Computed values

## Hf4Au4In3Ga (P-43m)
PBEsol results
longitudinal sound velocity vl (polycrystalline): 4.060 km s⁻¹
polycrystalline shear wave velocity: 2.151 km s⁻¹
Debye temperature from elastic constants: 258.4 K

## cubic CdPdRhZn (F-43m)
PET-MAD-S 1.6 (machine-learned potential) results
longitudinal sound velocity vl (polycrystalline): 4.439 km s⁻¹
polycrystalline shear wave velocity: 2.171 km s⁻¹
Debye temperature from elastic constants: 293.9 K

## cubic Nb4P3Rh4Sb (P-43m)
MACE-MPA-0 (machine-learned potential) results
longitudinal sound velocity vl (polycrystalline): 5.030 km s⁻¹
polycrystalline shear wave velocity: 1.367 km s⁻¹
Debye temperature from elastic constants: 177.6 K

## ScNi4Zn (F-43m)
SevenNet-0 (machine-learned potential) results
longitudinal sound velocity vl (polycrystalline): 5.511 km s⁻¹
polycrystalline shear wave velocity: 2.502 km s⁻¹
Debye temperature from elastic constants: 357.8 K

## cubic HfMoNiTi (F-43m)
PET-OMat-S (machine-learned potential) results
longitudinal sound velocity vl (polycrystalline): 4.967 km s⁻¹
polycrystalline shear wave velocity: 2.556 km s⁻¹
Debye temperature from elastic constants: 339.5 K

## triclinic Bi2In2O5S (P1)
PBEsol results
longitudinal sound velocity vl (polycrystalline): 4.025 km s⁻¹
polycrystalline shear wave velocity: 1.966 km s⁻¹
Debye temperature from elastic constants: 259.4 K

## monoclinic HfO6Pb2Ti (Cm)
r²SCAN results
longitudinal sound velocity vl (polycrystalline): 4.703 km s⁻¹
polycrystalline shear wave velocity: 2.477 km s⁻¹
Debye temperature from elastic constants: 340.8 K

## orthorhombic B4HfTi (Immm)
PBEsol results
longitudinal sound velocity vl (polycrystalline): 8.589 km s⁻¹
polycrystalline shear wave velocity: 5.611 km s⁻¹
Debye temperature from elastic constants: 876.7 K